With DFT (LDA), we obtain for CoAg₂Cu (R3m, rhombohedral) (-3% uniaxial deformation along [0001]) an electronic DOS in a window of about ±0.2 eV centered on the Fermi energy of 0.791 states/eV per atom, an average band velocity magnitude at EF of 3.785 10⁵ m/s, a spin polarisation in the vicinity of the Fermi level of -62.23 %, a largest local magnetic moment (spin contribution) of 1.522 μ_B, an energy difference ΔE with respect to the unstrained lattice of 8.444 meV/atom and a σ (uniaxial, tension positive) of -6.757 GPa.
With DFT (LDA), we obtain for PtCoO₂ delafossite (remark: doubtful) an electronic DOS in a window of about ±0.2 eV centered on the Fermi energy of 0.156 states/eV per atom and an average band velocity magnitude at EF of 6.593 10⁵ m/s.